According to TASK on r2SCAN geometries, Ca-substituted GaAs (F-43m, 3.12% Ca occupancy on the Ga site, 6.9×10²⁰ cm⁻³) (periodically repeated neutral dopants, lattice constants fixed at the undoped r2SCAN values, no SOC) (remark: not checked against measurements) has a VBM position above EF of 0.170 eV and an EC − EF of 1.687 eV.